{"formula": "otherwise H-terminated Si(111)", "case": "band of the Si-Si stretch of SiH3 bonded to Si (mixed with the Si-Si stretch of SiH2 bonded to two Si; motion of the slab's own bonds; one mode per cell) at the reacting site after the step Si2H6(g) → Si2H5* + H* (at two neighbouring top atoms (bare Si and bare Si)), 1.2 nm² supercell", "xc": "rev-vdW-DF2", "remark": "not checked against measurements; the product may have lower forms; less sure, as it couples to atoms that were held", "infrared intensity (per cell, field normal to the surface) [km/mol]": 0.5}
{"formula": "pristine Mo(110)", "case": "band of the bend of CH bonded to two C and two Mo (mixed with the C-C stretch of CH bonded to two C and two Mo; the 6th highest in wavenumber of 7 such; 4 modes per cell) at the reacting site before the step C5H5* + H* → CpH (earlier: CpH dissociates at a bond to H), 1.1 nm² supercell", "xc": "r2SCAN+rVV10", "remark": "not checked against measurements", "infrared intensity (per cell, field normal to the surface) [km/mol]": 1.7}
{"formula": "amorphous InGaZnO4 with 6.9 OH/nm²", "case": "band of the W-F stretch of F bonded to W (mixed with the bend of OH bonded to Ga and W; the higher in wavenumber of 2 such; one mode per cell) at the reacting site after the step O-H* + WF6 → O-WF5* + HF, 1.2 nm² supercell", "xc": "r2SCAN+rVV10", "remark": "not checked against measurements; one small patch, and a learned potential made the glass; the product may have lower forms", "infrared intensity (per cell, field normal to the surface) [km/mol]": 43}
{"formula": "α-cristobalite SiO2(101) with 4.9 single silanols per nm²", "case": "band of the symmetric C-H stretch of CH3 bonded to N (2 modes per cell) at the reacting site before the step O-Hf(C5H5)(NMe2)(OH)* + H2O → O-Hf(C5H5)(OH)2* + HNMe2 (earlier: HfCp(NMe2)3 binds at O-H and loses NMe2 as HNMe2, then H2O replaces the grafted group's NMe2 with OH, releasing HNMe2), 1.6 nm² cell", "xc": "rev-vdW-DF2", "remark": "not checked against measurements", "infrared intensity (per cell, field normal to the surface) [km/mol]": 80}
{"formula": "β-Si3N4(0001) functionalized with OH at 6.0/nm² and NH at 6.0/nm²", "case": "band of the Si-O stretch of O bonded to Hf and Si (mixed with the Hf-O stretch of O bonded to Hf and Si; one mode per cell) at the reacting site after the step O-H* + HfCl4 → O-HfCl3* + HCl, 1.5 nm² supercell", "xc": "DFT (PBEsol)", "remark": "not checked against measurements; the product may have lower forms; rough, from few k-points", "infrared intensity (per cell, summed over both in-plane directions) [km/mol]": 170}
{"formula": "hydroxylated monoclinic HfO2(-111), with 2.3 terminal OH and 2.3 bridging OH per nm²", "case": "band of the Hf-O stretch of OH bonded to Hf (mixed with the torsion of OH bonded to Hf; one mode per cell) at the reacting site before the step O-H* + GaEt3 → O-GaEt2* + C2H6, 1.3 nm² cell", "xc": "r2SCAN+rVV10", "remark": "not checked against measurements", "infrared intensity (per cell, field normal to the surface) [km/mol]": 2.7}
{"formula": "pristine Ru(0001)", "case": "band of the antisymmetric C-H stretch of CH3 bonded to two Ru (one mode per cell) at the reacting site after the step AlMe3 → AlMe2* + Me*, 1.0 nm² supercell", "xc": "rev-vdW-DF2", "remark": "not checked against measurements; the product may have lower forms", "infrared intensity (per cell, field normal to the surface) [km/mol]": 0.1}
{"formula": "otherwise H-covered Ge(110)", "case": "band of the antisymmetric stretch of H bonded to B and Ge (one mode per cell) at the reacting site after the step B2H6(g) → BH3* + BH3(g) (at two bonded surface atoms (bare Ge and bare Ge)), 1.4 nm² cell", "xc": "rev-vdW-DF2", "remark": "not checked against measurements; the product may have lower forms", "infrared intensity (per cell, field normal to the surface) [km/mol]": 14}